Simulation summary

Formula  Symmetry  Case  Functional  Remark  Result  measured
LaPd2Al  P63/mmc, #194  -  r²SCAN  -  computed energy gap 0.00 eV  -
TiS2  P42/mnm, #136  at a pressure of 4 GPa  HISS  doubtful  computed smallest valence-to-conduction band gap at the same k-point 0.586 eV  -
Pd3TeSe5  P3m1, #156  -  rVV10  -  N(E) within ~0.2 eV of E_F 0.479 states/eV per atom; Hill-averaged shear modulus G_H 21.17 GPa; E_Hill 57.09 GPa; elastic stiffness constant C11 120.7 GPa; elastic stiffness constant C12 52.60 GPa; elastic stiffness constant C13 43.91 GPa  -
Rb5NaO2Te  P4/mmm, #123  -  r²SCAN  -  computed energy gap 0.82 eV  -
AlB3N4  Pm, #6  -1% uniaxial deformation along [001]  TASK  -  computed smallest valence-to-conduction band gap at the same k-point 5.033 eV  -
Ge7C  Pmm2, #25  -  SevenNet-0 (machine-learned potential)  doubtful: it relaxed to a cell whose proportions differ from the given one's by over 8%  lowest zone-center optical phonon frequency (negative if imaginary) 45.78 cm⁻¹  -
SrCaNb2B8  Immm, #71  -  PET-OMat-S (machine-learned potential)  -  bulk modulus K 180 GPa  -
layered perovskite Rb2MgF4  -  +3% uniaxial deformation along [100]  vdW-DF3-opt2  without LO-TO splitting  maximum zone-center phonon frequency (no LO-TO splitting) 443 cm⁻¹  -
CaLaCeZn  I4/mmm, #139  -  GGA-PBEsol  -  lowest zone-center optical phonon frequency (negative if imaginary) 33.83 cm⁻¹  -
WIr5Al4  P4/mmm, #123  -  HSE12+SOC  -  cell volume per atom 13.5 Å3/atom  -
Co7Al  Fm-3m, #225  +0.75% uniaxial deformation along [001]  PET-OMat-S (machine-learned potential)  -  cell volume per atom 11.1 Å3/atom  -
MoPtNi2  Pmm2, #25  -  r²SCAN  doubtful: the k-mesh, or the interpolation on it, may be too coarse  electron-phonon coupling parameter 0.395; electron mean free path λ (300 K) 6.301 nm  -
B4PAsSb2  I-42m, #121  -  DFT-LDA  -  computed energy gap 0.67 eV  -
Ag2Ga3  P-3m1, #164  -  MACE-MPA-0 (machine-learned potential)  -  bulk modulus K 58 GPa  -
Hf4PdPt3Ge4  P-43m  -  PET-MAD-S 1.6 (machine-learned potential)  -  isotropic aggregate V_P 4.278 km/s; shear sound speed (polycrystalline) 2.127 km/s; θ_D from elastic constants 266.0 K  -
Zn2SnGe2O8  C2/m, #12  -  GGA-PBEsol  -  maximum phonon frequency at Γ (simulation cell) 705.0 cm⁻¹  -
Cd2Zn2S3Se  Amm2  -  DD-PBE0  -  computed energy gap 2.24 eV  -
BaVN3  Cmcm, #63  at a pressure of 4 GPa  GGA-PBEsol  -  lowest zone-center optical phonon frequency (negative if imaginary) -383.0 cm⁻¹  -
W2Ru5Ir  Amm2, #38  -  DFT-LDA  -  N(E) within ~0.2 eV of E_F 0.860 states/eV per atom  -
Hf2SiN  P63/mmc, #194  -  r²SCAN  without LO-TO splitting  maximum zone-center phonon frequency (no LO-TO splitting) 522 cm⁻¹  -
alpha-Li2O  -  +4.5% shear deformation between [001] and [110]  HSE06+BSE  -  binding energy E_b of the lowest-energy direct exciton 0.953 eV; first bright exciton energy E_X 6.146 eV; refractive index n at 589 nm with electron-hole interaction 1.824  unstrained Li2O (Fm-3m): refractive index 1.64 (at 590 nm)
BaSr2ZnTe4  P2/m  -  r²SCAN  -  volumetric mass density 5.015 g/cm^3; ⟨d_NN⟩ 3.146 Å; cell parameter a 8.300 Å; unit-cell parameter b 4.531 Å; c-axis length 8.388 Å; β (conventional cell) 111.2 °  -
Ca4As2ClI  R-3m, #166  -  HSE  -  formation energy -1.69 eV per atom  -
Ta4CO3  Pm-3m, #221  -  GGA-PBEsol  -  computed energy gap 0.00 eV  -